crystal  symmetry  theory  result
YMgInAl  Pmmm  r²SCAN  interband ε2 (3 eV) 11; interband ε2 (5 eV) 8.0
FeNi4Rh  P6/mmm, #191  r²SCAN  net moment 1.15 μB per atom
C7H14ClNO6  P-1, #2  r²SCAN+rVV10  field gradient Vzz (N) 7.56 ×10²¹ V/m²; field gradient's asymmetry (N) 0.67; quadrupole coupling size (N) 3.73 MHz; highest NQR line (N) 3.43 MHz; field gradient Vzz (Cl) -3.19 ×10²¹ V/m²; field gradient's asymmetry (Cl) 0.52
Ca(AsF6)2  P-4m2  r²SCAN+rVV10  electron mass (in the ab plane) 0.84 m_e; electron mass (along c) 0.87 m_e